Computed values

- O diffusion along the Si-terminated 3C-SiC(111)/Cu(111) coincidence interface, 13:9 coincidence cell, rotation angle 13.9°, SiC strained by -1.4% and -1.4%: r²SCAN (remark: this method missed its lab check; an idealized interface) relative energy of substitutional O, referenced to the most stable O state there 0.12 eV, energy of O in the interstitial position above its ground-state configuration there 0.00 eV
- O diffusion along the Σ5(310)[001] symmetric tilt GB in bcc Nb: RPBE (remark: the same calculation in r2SCAN missed its lab check) relative energy of substitutional O, referenced to the most stable O state there 1.23 eV, energy of O in the interstitial position above its ground-state configuration there 0.00 eV
- O diffusion along the (11-23)[1-100] symmetric tilt grain boundary in hcp Ru: GGA-PBEsol (remark: the same calculation in r2SCAN missed its lab check) relative energy of substitutional O, referenced to the most stable O state there 0.36 eV, energy of O in the interstitial position above its ground-state configuration there 0.00 eV